We ran r2SCAN+rVV10 on the reaction CH3* + H* → CH4(g) (recombinative desorption) at two bonded surface atoms (Ga-CH3 and As-H) on otherwise clean GaAs(111)A-2×2 (1.66 nm² cell) and found that its q_Bader of the reacting Ga atom at the TS is 0.83 e, its q_Bader of the reacting As atom at the TS is -0.50 e, its q_Bader of the reacting H atom at the TS is 0.00 e and its q_Bader of the reacting C atom at the TS is -0.37 e.